Ge(001)-(2×1) with all other surface sites capped by H, reaction SiH2I2(g) → SiH2I* + I* (dissociative adsorption) at the two atoms of one dimer (bare Ge and bare Ge), 2.56 nm² cell
functional: r2SCAN+rVV10
remark: not checked against measurements
reactant adsorption energy (negative if bound): -0.66 eV
E_rxn (product vs. separated reactants): -2.16 eV

Cl-terminated Si0.75Ge0.25(001)-(2×1) at the in-plane lattice parameter of Si (−1.0% strain), reaction SiCl2(g) + Cl* → SiCl3* (insertion in a surface bond) at a surface Si atom, 2.36 nm² cell
functional: rev-vdW-DF2//r2SCAN+rVV10
remark: not checked against measurements; one random arrangement of the alloy
reactant adsorption energy (negative if bound): -0.24 eV
E_rxn (product vs. separated reactants): -1.36 eV

a-SiO2, 1.4 free OH per square nanometre, ligand transfer O* + SOCl2 → O-SOCl* + Cl*, which hands Cl to a top Si atom (originally bonded to 4 O), 1.45 nm² cell
functional: ωB97M-V//r2SCAN+rVV10
remark: not checked against measurements; one patch of a glass that a learned potential made; the site is in a strained three-membered ring; the surface is metastable, as it has a lower form
reactant adsorption energy before reaction (negative means binding): -0.83 eV
product energy with respect to the separated reactants: -1.46 eV

H-terminated Si(110) (except at the reaction site), reaction SiF4(g) → SiF3* + F* (dissociative adsorption) at two bonded surface atoms (bare Si and bare Si), 1.25 nm² cell
functional: r2SCAN+rVV10
remark: not checked against measurements
E_ads before reaction (negative = bound): -0.26 eV
energy change on forming the product from the separated reactants: -1.95 eV

W(110), with half a layer of O in threefold hollows (2×1), reaction HfCl4 → HfCl3* + Cl* (dissociative adsorption), 1.13 nm² cell
functional: RPBE//r2SCAN+rVV10
remark: not checked against measurements
reactant adsorption energy (negative if bound): 0.08 eV
E_rxn (product vs. separated reactants): 0.16 eV
reaction energy ΔE, separated reactants → product, at the most favorable site found: -0.17 eV

fluorinated β-Ga2O3(010), with 11.6 F per nm², ligand transfer F* + SiCl4 → Cl* + SiFCl3, which hands Cl to a top Ga atom (originally bonded to 3 F and 2 O), 1.37 nm² cell
functional: HSE06-D3(BJ)//r2SCAN+rVV10
remark: not checked against measurements; the surface is metastable, as it has a lower form
reactant adsorption energy before reaction (negative means binding): -0.72 eV
energy of the adsorbed products relative to the separated reactants, before desorption: -0.84 eV

GaN(0001), with three Cl for every four top Ga atoms, etch step *GaCl + HCl(g) → *GaCl-Cl + H (on 1 N) (HCl splitting its H-Cl bond), at a site where one N atom starts bonded to Ga at 1.93, Ga at 1.94, Ga at 1.95, Ga at 1.98 Å, 1.05 nm² cell
functional: HSE06-D3(BJ)//r2SCAN+rVV10
remark: not checked against measurements; the polar slab has an unscreened field
reactant adsorption energy before reaction (negative means binding): -0.22 eV
product energy with respect to the separated reactants: 0.77 eV

Si0.5Ge0.5(100)-(2×1), with one F on each dimer atom, etch step (*Ge)(*Si)SiF2 + HF(g) → (*Si)SiF3 + *GeH (HF breaking the Si-Ge back bond; once the site has reacted with 1 F2), at a site where one Si atom starts bonded to F at 1.59, F at 1.59, Si at 2.34, Ge at 2.38 Å, 1.22 nm² cell
functional: RPBE//r2SCAN+rVV10
remark: not checked against measurements; one random arrangement of the alloy
reactant adsorption energy before reaction (negative means binding): -0.08 eV
product energy with respect to the separated reactants: -0.44 eV

bare (0001) surface of α-Al2O3, ligand transfer O* + NbF5 → O-NbF4* + F*, which hands F to a top Al atom (originally bonded to 3 O), 1.37 nm² cell
functional: HSE06-D3(BJ)//r2SCAN+rVV10
remark: not checked against measurements
reactant adsorption energy before reaction (negative means binding): -4.34 eV
product energy with respect to the separated reactants: -4.40 eV

Ru(0001)-(2×2)-O surface (0.25 ML, hcp sites), reaction H2 → H* + H* (dissociative adsorption), 1.01 nm² cell
functional: r2SCAN+rVV10
remark: not checked against measurements
reactant adsorption energy (negative if bound): -0.70 eV
E_rxn (product vs. separated reactants): -0.73 eV
reaction energy ΔE, separated reactants → product, at the most favorable site found: -0.87 eV

anatase TiO2(001) ALD starting surface with 4.7 terminal hydroxyls (OH) per nm², reaction O-H* + Ti(OiPr)4 → O-Ti(OiPr)3* + iPrOH (first ligand exchange), 1.28 nm² cell
functional: HSE06-D3(BJ)//r2SCAN+rVV10
remark: not checked against measurements
reactant adsorption energy (negative if bound): -1.72 eV
ΔE_rxn from the separated reactants to the separated products: -0.82 eV
reaction energy ΔE, separated reactants → separated products, at the most favorable site found: -1.41 eV
E(adsorbed products) − E(separated reactants), before desorption: -1.58 eV
desorption energy of the gas-phase product: 0.76 eV

amorphous InGaZnO4 with 6.9 OH per nm², etch step *Zn + *OH + HI(g) → *Zn-I + H2O(g) (HI turning OH into H2O, with its I going to Zn), 1.16 nm² cell
functional: r2SCAN+rVV10
remark: not checked against measurements; one patch of a glass that a learned potential made; the surface is metastable, as it has a lower form
reactant adsorption energy before reaction (negative means binding): -0.43 eV
ΔE_rxn (separated reactants → separated products): -1.03 eV
energy of the adsorbed products relative to the separated reactants, before desorption: -1.32 eV
desorption energy of the volatile product: 0.29 eV

β-Si3N4(0001) surface with 6.0 NH2 and 6.0 NH groups per nm², etch step (*N)2(*NH)Si(NH2) + HF(g) → (*N)2SiF(NH2)···*NH2 (HF adding across the Si-N back bond (to *NH), with a neighbouring group of the surface as the proton's relay), 1.50 nm² cell
functional: rev-vdW-DF2//r2SCAN+rVV10
remark: not checked against measurements
reactant adsorption energy before reaction (negative means binding): -0.73 eV
product energy with respect to the separated reactants: 0.33 eV

stepped (0001) surface of 4H-SiC (bilayer step height), all other surface sites capped by H, reaction H2(g) + Cl* → H* + HCl(g) (exchange with a surface group; the two bonds swap partners) at a surface C atom at a step's edge, a neighbouring C bears H, 2.62 nm² cell
functional: RPBE//r2SCAN+rVV10
remark: not checked against measurements
reactant adsorption energy (negative if bound): 0.01 eV

adsorbate-free (10-10) surface of wurtzite-type ZnO, reaction SiMe3(NMe2) → SiMe3* + NMe2* (dissociative adsorption), 1.34 nm² cell
functional: RPBE//r2SCAN+rVV10
remark: not checked against measurements
reactant adsorption energy (negative if bound): -0.13 eV
reaction energy ΔE, separated reactants → product, at the most favorable site found: 0.19 eV

LaF3(0001) surface, ligand transfer F* + TiCl4 → Cl* + TiFCl3, which hands Cl to a top La atom (originally bonded to 9 F), 1.33 nm² cell
functional: HSE06-D3(BJ)//r2SCAN+rVV10
remark: not checked against measurements
reactant adsorption energy before reaction (negative means binding): -1.43 eV

otherwise clean GaAs(001)-β2(2×4), reaction PH3(g) + CH3* → PH2* + CH4(g) (exchange with a surface group; the molecule's H atom bonds to the surface group's C atom, and the rest of the molecule stays on the surface) at a surface Ga atom at the trench's edge, a neighbouring As bears H, 2.55 nm² cell
functional: RPBE//r2SCAN+rVV10
remark: not checked against measurements
reactant adsorption energy (negative if bound): -0.14 eV
ΔE_rxn from the separated reactants to the separated products: -0.06 eV
E(adsorbed products) − E(separated reactants), before desorption: 0.06 eV
desorption energy of the gas-phase product: -0.13 eV

pristine Cu(110) surface, reaction MoO2Cl2 → MoO2Cl* + Cl* (dissociative adsorption), 1.08 nm² cell
functional: RPBE//r2SCAN+rVV10
remark: not checked against measurements
reactant adsorption energy (negative if bound): -0.29 eV
E_rxn (product vs. separated reactants): -0.50 eV

(100) face of β-ZrF4, ligand transfer F* + AlCl(CH3)2 → Cl* + AlF(CH3)2, which hands Cl to a top Zr atom (originally bonded to 6 F), 1.54 nm² cell
functional: RPBE//r2SCAN+rVV10
remark: not checked against measurements
reactant adsorption energy before reaction (negative means binding): -0.25 eV
ΔE_rxn (separated reactants → separated products): 0.18 eV
energy of the adsorbed products relative to the separated reactants, before desorption: -0.24 eV
desorption energy of the volatile product: 0.41 eV

clean GaP(001)-2×4 with mixed dimers, reaction PH3(g) → PH2* + H* (dissociative adsorption; PH2 goes to the Ga atom and H to the P atom) at the two atoms of one dimer (bare Ga and bare P), 2.36 nm² cell
functional: rev-vdW-DF2//r2SCAN+rVV10
remark: not checked against measurements
reactant adsorption energy (negative if bound): -0.58 eV
E_rxn (product vs. separated reactants): -0.81 eV